Computed values

| Formula | Symmetry | Case | Theory | Remark | Result | expt. |
|---|---|---|---|---|---|---|
| ordered Ge1.5Si1.5C | Pmm2 | +1.2% isotropic strain within the (001) plane | GFN1-xTB (tight binding) | - | density of states within about 0.4 eV of the Fermi level 0.152 states/eV per atom | - |
| Al2In4N3P3 | Cm | - | GGA-PBE | - | density of states within about 0.4 eV of the Fermi level 0.107 states/eV per atom | - |
| GeBi2Ga2Te7 | P-3m1 | lattice fixed to that of GeBi2Sb2Te7 | LDA | - | density of states within about 0.4 eV of the Fermi level 0.325 states/eV per atom | - |
| Sn2Si4C5Ge | Pm | uniaxial strain ∥ [100]: +0.5% | GGA-PBE | - | density of states within about 0.4 eV of the Fermi level 0.088 states/eV per atom; energy relative to the unstrained cell 0.275 meV/atom; uniaxial stress, positive in tension 1.302 GPa | - |
| WSe3 (tungsten triselenide) | P6/mmm | - | GGA-PBEsol | - | density of states within about 0.4 eV of the Fermi level 0.723 states/eV per atom; energy relative to the P4/ncc structure 259.5 meV/atom | - |
| TaTiC2 | P2/m | - | LDA | - | density of states within about 0.4 eV of the Fermi level 0.296 states/eV per atom | - |
| Hf2ZrCN2 | C2 | +1.2% biaxial strain in the (001) plane | GGA-PBE | - | density of states within about 0.4 eV of the Fermi level 0.273 states/eV per atom; energy relative to the unstrained cell 5.368 meV/atom; mean in-plane stress, positive in tension 5.895 GPa | - |
| NiPdCo2As2 | P-62m | - | GGA-PBE | doubtful | density of states within about 0.4 eV of the Fermi level 0.710 states/eV per atom | - |
| CoIr7Zr4 | C2/m | - | r²SCAN | - | density of states within about 0.4 eV of the Fermi level 0.930 states/eV per atom | - |
| NbTaTi2Si8 | Cm | - | optB88-vdW | - | density of states within about 0.4 eV of the Fermi level 0.394 states/eV per atom | - |
| Nb3ZrC2N2 | P-3m1 | 12% unlike-species pairs, P-3m1 ordering | r²SCAN | - | density of states within about 0.4 eV of the Fermi level 0.364 states/eV per atom; energy relative to the P3m1 order 21.64 meV/atom | - |
| Sn4CuAu3 | Pmma | +3% uniaxial deformation along [001], cell otherwise fixed | revPBE | - | density of states within about 0.4 eV of the Fermi level 0.369 states/eV per atom | - |
| ordered ZrS1.5Te0.5 | Pmn2_1 | lattice fixed to that of Mo2S3Te | LDA | doubtful | density of states within about 0.4 eV of the Fermi level 0.601 states/eV per atom | - |
| Al7Cu3Co2Ru2 | P4mm | +0.8% isotropic strain within the (001) plane | GGA-PBE | - | density of states within about 0.4 eV of the Fermi level 0.410 states/eV per atom; spin polarisation near the Fermi level -0.13 %; largest spin moment on one atom 0.336 μB; energy relative to the unstrained cell 0.922 meV/atom; mean in-plane stress, positive in tension 1.449 GPa | - |
| V2S3Se | P-6m2 | +3% biaxial strain in the (0001) plane | r2SCAN+rVV10 | - | density of states within about 0.4 eV of the Fermi level 0.272 states/eV per atom; spin polarisation near the Fermi level -7.21 %; largest spin moment on one atom 1.067 μB | - |
| NbHf3Se8 | Pm-3m | under 4.5 GPa pressure | GGA-PBEsol | - | density of states within about 0.4 eV of the Fermi level 0.609 states/eV per atom | - |
| Fe9CoPd2 | P4/mmm | - | LDA | - | density of states within about 0.4 eV of the Fermi level 1.050 states/eV per atom; spin polarisation near the Fermi level -29.67 %; largest spin moment on one atom 2.708 μB | - |
| ordered W0.125Mo0.875N | P-6m2 | uniaxial strain ∥ [1-100]: -2% | r²SCAN | doubtful: the average over energy may be far from the value at the Fermi level itself, and can even change the other way | density of states within about 0.4 eV of the Fermi level 0.356 states/eV per atom | - |
| Ni9Pt2Fe | P4/mmm | +2% isotropic strain within the (110) plane | GGA-PBE | - | density of states within about 0.4 eV of the Fermi level 1.238 states/eV per atom; spin polarisation near the Fermi level -56.33 %; largest spin moment on one atom 2.847 μB | - |
| WTa3O8 | Cmmm | - | r²SCAN | - | density of states within about 0.4 eV of the Fermi level 0.396 states/eV per atom | - |
| RuPbO3 | Imma | - | LDA | - | density of states within about 0.4 eV of the Fermi level 0.750 states/eV per atom; spin polarisation near the Fermi level -11.47 %; largest spin moment on one atom 0.603 μB | - |
| In3CoLu2 | P6_3/mmc | +2.4% uniaxial deformation along [0001], cell otherwise fixed | GGA-PBEsol | - | density of states within about 0.4 eV of the Fermi level 0.704 states/eV per atom; spin polarisation near the Fermi level 0.94 %; largest spin moment on one atom 0.299 μB; energy relative to the unstrained cell 6.102 meV/atom; uniaxial stress, positive in tension 3.949 GPa | - |
| Li4CoF7 | F-43m | -0.75% biaxial strain in the (001) plane | GGA-PBE | doubtful: the cells may differ in a second way, such as a distortion that only some of them made, so their differences needn't come from the stated change | density of states within about 0.4 eV of the Fermi level 0.308 states/eV per atom; spin polarisation near the Fermi level -95.95 %; energy relative to the unstrained cell -1.608 meV/atom; mean in-plane stress, positive in tension -0.283 GPa | - |
| NiCoFe2 | P4/mmm | under 5 GPa pressure | GGA-PBEsol | doubtful | density of states within about 0.4 eV of the Fermi level 1.075 states/eV per atom; spin polarisation near the Fermi level -66.52 % | - |
| ordered NiP0.5As0.5 | Amm2 | uniaxial strain ∥ [010]: +1.5% | LDA | - | density of states within about 0.4 eV of the Fermi level 0.550 states/eV per atom | - |
| In8IrLa2 | P4/mmm | +3.6% isotropic strain within the (001) plane | GGA-PBEsol | - | density of states within about 0.4 eV of the Fermi level 0.447 states/eV per atom; energy relative to the unstrained cell 22.01 meV/atom; mean in-plane stress, positive in tension 3.991 GPa | - |
| Ta2RuFePb4O12 | I4/mmm | - | optB86b-vdW | - | density of states within about 0.4 eV of the Fermi level 0.190 states/eV per atom; spin polarisation near the Fermi level -64.50 %; largest spin moment on one atom 3.715 μB | - |
| Sn2Ti2S5Te3 | Pm | +1.2% isotropic strain within the (001) plane | PBE+D3(BJ) | - | density of states within about 0.4 eV of the Fermi level 0.382 states/eV per atom; energy relative to the unstrained cell 2.272 meV/atom; mean in-plane stress, positive in tension 1.312 GPa | - |
| Zr4Hf3N7 | C2/m | - | LDA | - | density of states within about 0.4 eV of the Fermi level 0.300 states/eV per atom | - |
| SnSTe | F-43m | lattice fixed to that of MoSTe | GGA-PBEsol | doubtful | density of states within about 0.4 eV of the Fermi level 0.328 states/eV per atom | - |
| ZrTaC | P3m1 | lattice fixed to that of TaNbC | GGA-PBE | - | density of states within about 0.4 eV of the Fermi level 0.696 states/eV per atom | - |
| zinc-blende chromium antimonide | - | - | GGA-PBE | - | density of states within about 0.4 eV of the Fermi level 0.470 states/eV per atom; spin polarisation near the Fermi level 97.13 %; largest spin moment on one atom 3.088 μB | CrSb (hexagonal, P63/mmc): ordered moment = 2.7 μB (for Cr, neutron diffraction) |